With rev-vdW-DF2//r2SCAN+rVV10, we obtain for the reaction HCl(g) → HCl(surface, split or whole) on SrO-terminated, hydroxylated and reconstructed tetragonal SrTiO₃(001) surface with two-Sr-bridging OH and lattice OH, after uptake of 6.6 HCl per nm² (1.21 nm² cell) (remark: not checked against measurements; a rebuilt layer, which a real surface needn't reach) a mean reaction energy (from zero up to this coverage) of -1.56 eV and a mean reaction energy (from 5.0 per nm² up to this coverage) of -1.38 eV.

With RPA@PBEsol//r2SCAN+rVV10, we obtain for the reaction H2O(g) → O(surface) + H2(g) on initially unpassivated GaAs(110) with oxygen adsorbed to an areal density of 2.2 atoms/nm² (1.35 nm² cell) (remark: r2SCAN+rVV10 missed its lab check on metals; a rebuilt layer, which a real surface needn't reach) a mean reaction energy (from zero up to this coverage) of -0.03 eV.

Calculations on the reaction 1/2 H2(g) → H(surface) on initially unpassivated GaN(101̄0) with hydrogen adsorbed to an areal density of 2.0 atoms/nm² (0.99 nm² cell) with r2SCAN+rVV10 (remark: not checked against measurements) yield a mean reaction energy (from zero up to this coverage) of -0.96 eV.

Calculations on the reaction 1/2 Br2(g) → Br(surface) on tungsten (110) surface, bare before adsorption, with 14.2 × 10¹⁴ Br atoms/cm² adsorbed (0.85 nm² cell) with RPBE//r2SCAN+rVV10 (remark: r2SCAN+rVV10 missed its lab check; a rebuilt layer, which a real surface needn't reach) yield a mean reaction energy (from zero up to this coverage) of -0.96 eV and a mean reaction energy (from 10.6 per nm² up to this coverage) of 0.11 eV.

Calculations on the reaction O(surface) + Cl2(g) → 2 Cl(surface) + 1/2 O2(g) on initially bare amorphous Al2O3, after replacing 5.4 O per nm² by 2 Cl each (1.11 nm² cell) with r2SCAN+rVV10 (remark: not checked against measurements; a rebuilt layer, which a real surface needn't reach; one patch of a glass that a learned potential made) yield a mean reaction energy (from zero up to this coverage) of -0.31 eV.

With RPBE//r2SCAN+rVV10, we obtain for the reaction N(surface) + 3/2 Cl2(g) → 3 Cl(surface) + 1/2 N2(g) on initially bare (100) surface of ZrN after replacing 1.2 N per nm² with 3 Cl each (0.84 nm² cell) (remark: not checked against measurements) a mean reaction energy (from zero up to this coverage) of -5.67 eV.

Calculations on the reaction H2S(g) → S(surface) + H2(g) on clean p(2×2)-reconstructed Si(100) surface with asymmetric (buckled) dimers after uptake of 6.8 S atoms/nm² (1.18 nm² cell) with r2SCAN+rVV10 (remark: this method missed its lab check on metals; a rebuilt layer, which a real surface needn't reach) yield a mean reaction energy (from zero up to this coverage) of -1.69 eV.

Calculations on the reaction 1/2 Cl2(g) → Cl(surface) on initially unpassivated InP(110) with chlorine adsorbed to an areal density of 2.7 atoms/nm² (1.47 nm² cell) with r2SCAN+rVV10 (remark: this method missed its lab check on metals; a rebuilt layer, which a real surface needn't reach) yield a mean reaction energy (from zero up to this coverage) of -2.06 eV and a mean reaction energy (from 1.4 per nm² up to this coverage) of -2.32 eV.

With r2SCAN+rVV10, we obtain for the reaction O(g) → O(surface) on O adsorbed at 17.7 per nm² on H-terminated Ge(110) (one H on each top Ge) (1.36 nm² cell) (remark: this method missed its lab check on metals; a rebuilt layer, which a real surface needn't reach) a mean reaction energy (from zero up to this coverage) of -5.58 eV.

With HSE06//r2SCAN+rVV10, we obtain for the reaction O(surface) + 2 HF(g) → 2 F(surface) + H2O(g) on initially bare rutile SnO2(110), after replacing 4.7 O per nm² by 2 F each (1.29 nm² cell) (remark: not checked against measurements; sensitive to the slab's thickness) a mean reaction energy (from zero up to this coverage) of -1.54 eV and a mean reaction energy (from 3.1 per nm² up to this coverage) of -1.15 eV.

Calculations on the reaction HCl(g) → Cl(surface) + 1/2 H2(g) on initially bare Si₀.₅Ge₀.₅(100)-p(2×2) with buckled dimers after adsorption of 6.5 Cl per nm² (1.23 nm² cell) with RPBE//r2SCAN+rVV10 (remark: r2SCAN+rVV10 missed its lab check on metals; one random arrangement of the alloy) yield a mean reaction energy (from zero up to this coverage) of -1.11 eV.

With RPBE//r2SCAN+rVV10, we obtain for the reaction 1/2 N2(g) → N(surface) on iridium (100) surface, bare before adsorption, with 10.2 × 10¹⁴ N atoms/cm² adsorbed (1.18 nm² cell) (remark: r2SCAN+rVV10 missed its lab check; a rebuilt layer, which a real surface needn't reach) a mean reaction energy (from zero up to this coverage) of 0.53 eV and a mean reaction energy (from 6.8 per nm² up to this coverage) of 1.22 eV.

Calculations on the reaction H(g) → H(surface) on rhodium (100) surface, bare before adsorption, with 3.5 × 10¹⁴ H atoms/cm² adsorbed (1.15 nm² cell) with r2SCAN+rVV10 (remark: this method missed its lab check; its electronic state is in doubt) yield a mean reaction energy (from zero up to this coverage) of -2.98 eV.

Calculations on the reaction N(surface) + 3 HBr(g) → 3 Br(surface) + NH3(g) on rearranged form of bare β-Si3N4(0001), after replacing 2.7 N per nm² by 3 Br each (1.50 nm² cell) with r2SCAN+rVV10 (remark: not checked against measurements; a rebuilt layer, which a real surface needn't reach; its edge-sharing tetrahedra may be unusually reactive) yield a mean reaction energy (from zero up to this coverage) of -5.04 eV and a mean reaction energy (from 2.0 per nm² up to this coverage) of 2.10 eV.

With r2SCAN+rVV10, we obtain for the reaction N(surface) + 3/2 Cl2(g) → 3 Cl(surface) + 1/2 N2(g) on initially bare (100) surface of VN after replacing 3.0 N per nm² with 3 Cl each (0.67 nm² cell) (remark: not checked against measurements; a rebuilt layer, which a real surface needn't reach; its electronic state is in doubt) a mean reaction energy (from zero up to this coverage) of -4.94 eV.

Calculations on the reaction HBr(g) → Br(surface) + 1/2 H2(g) on niobium (110) surface, bare before adsorption, with 4.3 × 10¹⁴ Br atoms/cm² adsorbed (0.92 nm² cell) with RPBE//r2SCAN+rVV10 (remark: r2SCAN+rVV10 missed its lab check) yield a mean reaction energy (from zero up to this coverage) of -2.19 eV.